crystal; space group; functional; remark; heat of formation [eV atom⁻¹]; measured
Pb2Zn2SeTe3; Pmmm, No. 47; DFT (PBEsol); -; -0.20; -
Sc2BN3; P6_3mc, No. 186; PET-OMat-S (machine-learned potential); -; -1.00; -
ZrTiSn2Se8; P2/m, No. 10; PBE+D3(BJ); -; -0.74; -
MgCaCl4; P2/m; PBE+D3(BJ); -; -2.24; -
GeSi2N4; Pm; DFT (PBE); doubtful: it includes the strain energy of another functional's geometry; -0.65; -
AgMg2OH3; P4/mmm, No. 123; RPBE; doubtful: it includes the strain energy of another functional's geometry; -0.44; -
TaSi4C5; P3m1, No. 156; PET-OMat-S (machine-learned potential); -; -0.11; -
BaZrS3; P63/mmc; DFT (PBEsol); -; -1.83; -
Cs2TlPb3I9; P-3m1, No. 164; PET-OMAD-S (machine-learned potential); -; -0.95; -
HgSbSe2; R-3m, No. 166; DFT (PBEsol); -; -0.16; -
PtIrSi; F-43m, No. 216; PET-OMat-S (machine-learned potential); -; -0.67; -
AgV3F10; Fdd2, No. 43; PBE+U; -; -2.94; -
MgZn5O6; P-4m2, No. 115; SevenNet-l3i5 (machine-learned potential); -; -1.63; -
Cs2AgPBr6; P4/mmm; DFT (PBEsol); -; -1.06; -
MnNi2Si; P4_2/mmc, No. 131; DFT (PBE); "not the ground state; doubtful: it includes the strain energy of another functional's geometry"; -0.26; -
D022 TaAl3; -; DFT (PBE); -; -0.32; formation enthalpy -0.247 eV/atom (298 K, Knudsen effusion mass spectrometry)